Simulation summary

Ti6VSiC4 (space group P-6m2) by SevenNet-l3i5 (machine-learned potential) → lowest optical phonon frequency at Γ (imaginary shown as negative) 59.77 cm⁻¹
Y3Sc2GaN6 (space group P2/m) by PBEsol (remark: doubtful: the gap is so narrow that the bands may be inverted) → direction-averaged hole mass m_h (harmonic mean) 0.356 m_e
W2C (space group Pnnm) by r²SCAN+SOC → mean atomic volume 12.4 Å³/atom
SnIn2Te4, sheet, on the lattice of SnSc2Te4 by r²SCAN+SOC → WF 5.01 eV
CaMnS3 (space group P63mc), at the lattice parameters of SrMnS3 by PBE (remark: doubtful) → near-Fermi-level density of states (DOS, window half-width ≈ 0.2 eV) 0.164 states/eV per atom, spin polarization near E_F -43.09 %
ordered InSe0.5S0.5 (space group Pnma) by r²SCAN+D3(BJ) → direction-averaged hole mass m_h (harmonic mean) 0.295 m_e, energy per atom referenced to the Pm atomic arrangement 0.552 meV/atom
Fe3CoNi8 (space group Pmmm) by MEAM (force field) (remark: without LO-TO splitting) → maximum zone-center phonon frequency (no LO-TO splitting) 305 cm⁻¹
Sc5InN6 (space group P2/m), +2.4% biaxial strain in the (001) plane by WC → computed smallest valence-to-conduction band gap at the same k-point 0.338 eV
cubic double perovskite Sr2GaTaO6, +3% biaxial strain parallel to (110), zero out-of-plane strain by PBEsol (remark: without LO-TO splitting) → maximum zone-center phonon frequency (no LO-TO splitting) 789 cm⁻¹
SnMoS4 (space group P-6m2), -2% (0001) biaxial strain by LDA (remark: without LO-TO splitting) → maximum zone-center phonon frequency (no LO-TO splitting) 447 cm⁻¹
ordered AlP0.8As0.2 (space group I-4) by PET-OMat-S+D3(BJ) (machine-learned potential) (remark: without LO-TO splitting) → maximum zone-center phonon frequency (no LO-TO splitting) 439 cm⁻¹
CsScMo2O8 (space group P-3m1), uniaxial [1-100] strain of +1% by CHGNet 0.3.0 (machine-learned potential) → mean atomic volume 21.3 Å³/atom
ordered In0.5Ga0.5Se, two-dimensional structure, +1.6% uniaxial strain along the shortest lattice vector by HSE03 (remark: doubtful) → ionization potential (IP) 6.22 eV
In3Al3Sb3PAs2 (space group Cm), P = 1 GPa by PBE0 → computed smallest valence-to-conduction band gap at the same k-point 1.431 eV
YSc3AlN5 (space group R3m) by PBE → density 4.624 g/cc, average nearest-neighbor distance 2.240 Å, lattice constant a 3.199 Å, length of lattice vector c 38.99 Å, mean distance d_avg of the 6 nearest atoms from the Al site 2.165 Å
ordered Rb0.25Cs0.75Br0.25I0.25Cl0.5 (space group P4/mmm) by WC → computed bandgap energy 4.25 eV